Simulation summary

PBEsol on HSE06 geometries gives a Re(Ga) center in hexagonal gallium nitride (charge +2, spin 1, about C3v symmetry, nucleus: N with 1 Re at 1.94 Å and 3 Ga at 2.03 Å, 1.94 Å from the atom with the most spin) a ¹⁴N isotropic hyperfine coupling constant of -1.05 MHz, a dipolar hyperfine coupling T of ¹⁴N (A∥ = A_iso + 2T) of -1.48 MHz, a ¹⁴N NQCC of 0.38 MHz and an integrated spin magnetization in the atom's Voronoi volume of 0.122 electrons. HSE06 on r²SCAN geometries gives a Ga atom (bonded to 4 O; 3.34 Å from the defect) at an O vacancy holding one H (charge -1; as H on metal; the missing O was bonded to 1 In, 1 Ga and 1 Zn; nearest metals Zn at 1.7 Å, Ga at 1.7 Å, In at 2.3 Å, In at 2.8 Å and Zn at 3.2 Å) in non-crystalline In–Ga–Zn oxide with [In]:[Ga]:[Zn] = 2:1:3 (remark: such values missed their lab check; a learned potential made the glass; it may ionize in a larger cell; metals trap two of the electrons, and in HSE06 such forms are almost never as stable as charge +1) a C_Q (e²qQ/h) of ⁷¹Ga of 19.2 MHz. r²SCAN gives In-doped wurtzite CdS (P6₃mc) with 6.25% of the Cd sites replaced by In (1.2×10²¹ cm⁻³) (periodic array of neutral dopants, at the undoped r2SCAN+rVV10 lattice) (remark: not checked against measurements) a change in Fermi level penetration into the conduction band caused by the spin–orbit interaction (undoped host, rigid-band model, matched electron concentration) of -0.002 eV. PBEsol on r²SCAN+rVV10 geometries gives a hexagonal wurtzite Al0.67Sc0.33N(0001) slab between the Ti-terminated (111) surfaces of two TiN electrodes shorted together (8 cation planes thick, ordered alloy with zigzag chains of the rarer cation, rock-salt TiN strained to fit the film, abrupt single-domain model, with Mo in place of the metal of the electrode's first plane at its top interface, polarized away from the top interface) (remark: not checked against measurements; the electrode is strained by up to 5.6%; an electrode reconstructed) a ΔSBH_n (top interface, relative to unmodified) of 0.10 eV. harmonic transition-state theory on optB88-vdW//rev-vdW-DF2 predicts that the cleavage of CH3CH2I* into C2H5* and I* on the (111) face of rhodium predosed with 2.5 Me-amd per square nanometre (1.57 nm² cell, Me-amd: N,N'-dimethylacetamidinate) (remark: the same calculation in rev-vdW-DF2 missed its lab check on clean surfaces' barriers; any barrier to entering the layer is left out) has a log10(sr) at 300 °C, with sr the reactive sticking coefficient without blocking by the layer of 0.0. HSE06 gives Ba on Hf's site next to W on Hf's site in monoclinic HfO2 [P21/c] (charge +1, spin 1/2, about C1 symmetry, nucleus: Ba with 8 O at 2.41 to 3.27 Å, part of the defect, 4.43 Å from the atom with the most spin) (remark: a lower, rearranged state exists) a quadrupole coupling constant eQV_zz/h of ¹³⁷Ba of -115 MHz, a ηQ of 0.52, an integrated spin magnetization in the atom's Voronoi volume of 0.021 electrons, an atomic s spin population ρs (PAW sphere) of 0.002 electrons, a local p-channel spin population (PAW-sphere projection) of 0.014 electrons and a d-orbital spin population in the atom's PAW sphere of 0.008 electrons. GGA-PBEsol predicts that H at the Σ5 (310)[001] symmetric tilt grain boundary in fcc Au (one solute atom per 0.54 nm²) (remark: the same calculation in r2SCAN missed its lab check) has a segregation energy at the most stable site, relative to an interstitial site in bulk Au (negative = favorable segregation) of -0.38 eV. GGA-PBEsol predicts that Ni at the coincidence interface of Rh(111) with N-terminated TiN(111) (one solute atom per 1.00 nm², matched at 16:13 surface cells, rotated by 13.9°, TiN strained by -0.4% and -0.4%) (remark: the same calculation in r2SCAN missed its lab check; an idealized interface, with no sites tried inside the TiN) has a change in Griffith work of interfacial separation per solute atom (Rice-Wang, negative if embrittling), solute on the rhodium fracture surface of 0.32 eV. HSE06-D3(BJ)//r²SCAN+rVV10 predicts that a neutral B atom on Al's site in hydrogen-covered AlN(000-1) (H on three top atoms in four, 1.00 nm² cell) (remark: r2SCAN+rVV10 missed its lab check) has a ΔE_seg(L6→L2), negative for favourable segregation of -0.98 eV and a segregation energy from the sixth to the fourth atomic layer, negative if favourable of -0.09 eV. HSE06-D3//r²SCAN+rVV10 gives hexafluoroacetylacetone (enol) adsorbed on Si(111), with one CH3 on each top Si atom (coverage 0.87 per nm², intact) (remark: not checked against measurements) an adsorption energy (negative if bound) of -0.38 eV. HSE06 predicts that S on O's site in alpha-Al2O3 [R-3c] (charge +1, spin 1/2, about C2 symmetry, nucleus: Al with 5 O at 1.77 to 2.06 Å and 1 S at 2.13 Å, 2.13 Å from the atom with the most spin, mean of 2 alike) (remark: this charge is never the stable one; the isotropic part lacks core polarization) has an aluminum-27 A-tensor principal value closest to zero of -14.0 MHz, a principal ²⁷Al hyperfine coupling of second-largest magnitude of -14.6 MHz and a ²⁷Al principal hyperfine constant Aii (largest in magnitude) of -14.8 MHz. HSE06 predicts that Mg(Si)–Ti(Si) in 4H-silicon carbide [P63mc, hexagonal] (in its lowest form at each charge) (remark: not checked against measurements) has a defect relaxation volume in charge state -1 at EF = E_VBM of 12.9 Å^3, a ΔV_rel (q = -1, EF = EC) of 12.5 Å^3, a dE_f/dε_∥ ((001) biaxial strain, tension positive, charge state -1, EF = E_VBM) of -305 meV/%, a dE_f/dε for uniaxial stress ∥ [100] (ε > 0 in tension, q = -1, EF = E_VBM, min. over orientations) of -167 meV/% and a formation energy change per unit tensile strain under [100] uniaxial stress, highest value over orientations, q = -1, EF at the valence band maximum of -86 meV/%. PBEsol on r²SCAN+rVV10 geometries predicts that an unsupported (111) nanosheet comprising 6 cationic layers of orthorhombic Pca21-Hf0.5Zr0.5O2 (polar axis c, Hf and Zr in alternate planes, with 1 × (OH⁻ added on the positive face and H⁺ added on the negative face), doped with 1 Sr for Hf and 1 O vacancy per 45 Å² cell, dopants in the outermost cation layer at the polarization's positive face) (remark: not checked against measurements; includes a lasting rearrangement of the host) has a dopant formation energy with rock-salt SrO as source and monoclinic HfO2 as sink of -1.728 eV per Sr. r²SCAN on HSE06 geometries gives Mn on C's site in C [Fd-3m] (charge 0, spin 1/2, about D2d symmetry) a N↑ − N↓ summed over all C atoms of -0.01 electrons and a N↑ − N↓ summed over all Mn atoms of 1.01 electrons. r²SCAN+rVV10//rev-vdW-DF2 gives the reaction Si2H6* → 2 SiH3* on Co/Si-terminated CoSi(100) precovered with 0.6 iPr-dad per nm² (1.56 nm² cell, iPr-dad: 1,4-diisopropyl-1,4-diazabutadiene) (remark: the same calculation in rev-vdW-DF2 missed its lab check on clean surfaces' barriers; the slab's lower magnetic state isn't used; the clean surface's value is doubtful; the clean surface's cell may differ in width) a transition-state energy relative to that on the clean surface, both referenced to the gas phase of 0.20 eV. PBE0-D3(BJ)//ωB97X-D3(BJ) predicts that the gas-phase formation of SiF2(CH3)2 and CH4 from SiF(CH3)3 and HF by protonolysis (remark: the same calculation in ωB97M-V missed its lab check on activation energies) has a ΔH‡ (298 K, singlet path, vs. separated reactants) of 114.9 kJ mol⁻¹.